First-principles data

formula & system & method & remark & E_rel of the parent bulk at equal strain (ref. unstrained bulk m-phase, P21/c) [meV per cation] \\
\hline
free-standing (110) slab of tetragonal (P42/nmc) HfO2 with 6 cation layers & Miller indices referred to a 3.6 × 3.6 × 5.2 Å cell, under -3% biaxial strain, clean surfaces & one-shot HSE06 on r²SCAN+rVV10 orbitals and geometries & not checked against measurements & 257.0 \\